crystal & space group & case & theory & remark & result \\
\hline
GeSi$_2$N$_4$ & R3m & - & DFT-PBEsol & - & cell parameter a 5.580 Å; lattice parameter c 13.74 Å; mass per unit volume 4.971 g/cm3; average distance from each atom to its closest neighbor 1.846 Å \\
Ti$_4$CoAl$_7$ & Imm2 & -3% biaxial strain in the (001) plane & EAM (force field) & - & mean atomic volume 16.3 Å^3/atom \\
Pb$_2$NiMoO$_6$ & Fm-3m & - & DFT-PBE & doubtful: it includes the strain energy of another functional's geometry & enthalpy of formation -1.31 eV per atom \\
Si$_3$CO$_8$ & C2 & -0.75% biaxial strain in the (001) plane & PBE+D3 & - & electron effective mass 0.63 m0 \\